Crystal	Space group	Case	Functional	Remark	Result
hafnium disilicide (HfSi$_{2}$)	Cmcm	substrate-free layer, 0.47 nm thick, parallel to the (110) plane, 8 atomic planes thick, silicon outermost on each side, initially 0.38 Å from the silicon plane beneath	RPBE on rescaled r2SCAN geometries	not checked against measurements	excess energy with respect to bulk at 0 K with diamond-cubic silicon as the reference for surplus atoms 0.608 eV atom⁻¹; 0 K surface excess energy per nominal area with a diamond-cubic silicon reservoir for off-stoichiometric atoms 1.40 J/m²
amorphous indium gallium zinc oxide with an atomic ratio of In:Ga:Zn = 2:1:2	-	Ga atom (bonded to 4 O; 3.67 Å from the defect) at an O vacancy (charge 0; the missing O was bonded to 1 In, 1 Ga and 1 Zn; nearest metals Ga at 1.7 Å, Zn at 1.8 Å, Zn at 2.6 Å, In at 2.9 Å and Ga at 3.7 Å)	LAK on r2SCAN geometries	such values missed their lab check; a learned potential made the glass	C_Q(⁷¹Ga) 17.7 MHz
diffusion of the pair of substitutional C and a vacancy on Si sites along the (114)[1-10] symmetric tilt grain boundary in C11b WSi2	-	-	RPBE	not checked against measurements	segregation energy relative to the same defect in bulk WSi$_{2}$ (negative = favourable) -2.97 eV
amorphous indium gallium zinc oxide with an atomic ratio of In:Ga:Zn = 2:1:1	-	Ga atom (bonded to 4 O; 3.37 Å from the defect) at an O vacancy holding one H (charge -1; as H on metal; the missing O was bonded to 3 In and 1 Zn; nearest metals Zn at 1.7 Å, In at 1.9 Å, In at 2.0 Å, In at 2.4 Å and Ga at 3.7 Å)	DFT-r2SCAN	such values missed their lab check; a learned potential made the glass; it may ionize in a larger cell; metals trap two of the electrons, and in HSE06 such forms are almost never as stable as charge +1	C_Q(⁷¹Ga) 20.0 MHz; quadrupolar asymmetry 0.85